Formula	Space group	Theory	Remark	Formation enthalpy [eV/atom]
Mn2Co4AlGe	P4/mmm	DFT (PBEsol)	-	-0.33
rhombohedral ZrKTe₂	R3m, rhombohedral	PET-OMat-S (machine-learned potential)	-	-0.98
Mn3Co2PtNi2	Fmm2	DFT (r2SCAN)	doubtful: it relaxed to a cell whose proportions differ from the given one's by over 8%	-0.13
trigonal InScSi₂	P3̄m1, trigonal	hybrid DFT (HSE06)	-	-0.17
Ca5MgSe6	P-62m	hybrid DFT (HSE06)	-	-1.95
Ti6C5N	C2/m	DFT (PBEsol)	-	-1.12
Ga5Al3N4As4	R3m	rSCAN	doubtful: it includes the strain energy of another functional's geometry	-0.35
SnPd3Te6	R3m	DFT (PBEsol)	-	-0.32
MgSc2Ni	P4/mmm	DFT (r2SCAN)	-	-0.28
cubic Mn₇Co	Fm3̄m, cubic	SevenNet-0 (machine-learned potential)	not the ground state	0.00
MgTaAg6	P4/mmm	hybrid DFT (HSE06)	-	0.27
monoclinic Cu₂I₄BrCl	Pm, monoclinic	r2SCAN+D4	doubtful: it includes the strain energy of another functional's geometry	-0.44
trigonal AgNiCo₈	P3m1, trigonal	PET-OMat-S (machine-learned potential)	-	0.11
monoclinic Ca₃La₆BC₂Ga₃	C2/m, monoclinic	MS1	doubtful: it includes the strain energy of another functional's geometry	-0.12
orthorhombic AgNiRhRu	Cmm2, orthorhombic	RPA@r2SCAN	doubtful: it includes the strain energy of another functional's geometry	0.35
orthorhombic PtFe₇	Cmmm, orthorhombic	DFT (r2SCAN)	doubtful: it includes the strain energy of another functional's geometry	0.01
trigonal Ga₇InTe₂Se₆	P3m1, trigonal	PET-OMAD-S+D3(BJ) (machine-learned potential)	-	-0.41
hexagonal SnHf₂	P6₃/mmc, hexagonal	SevenNet-0 (machine-learned potential)	-	-0.32
trigonal Al₂CrNb₃Ge₂	P3m1, trigonal	MS0	not the ground state; doubtful	-0.10
trigonal SnNb₂Pb₃O₉	P3̄m1, trigonal	DFT (PBEsol)	-	-1.82
monoclinic AlWO₄	Cm, monoclinic	DFT (PBEsol)	-	-2.45
tetragonal In₂AgMnTe₄	I4̄2m, tetragonal	DFT (LDA)	doubtful: it includes the strain energy of another functional's geometry	-0.05
orthorhombic Pt₃Pd₃Zn₂	Pmmm, orthorhombic	hybrid DFT (HSE06)	-	-0.40
Co3Fe	P63/mmc	TPSS	-	0.05